Simulation summary

compound, symmetry, system, functional, length of the most stretched Ti–O bond at 11.2% tensile strain [Å], length of the most stretched Ti–O bond at 12.5% tensile strain [Å], length of the most stretched Ti–O bond at 15% tensile strain [Å], length of the most stretched Ti–O bond at 17.5% tensile strain [Å]
titanium nitride, Fm-3m, "ordered O-for-N substitution (1 per 8 N sites), neutral Ti8N7O cell of symmetry Fm-3m, in tension along [100], other stresses relaxed", r²SCAN, 2.627, 2.672, 2.756, 2.841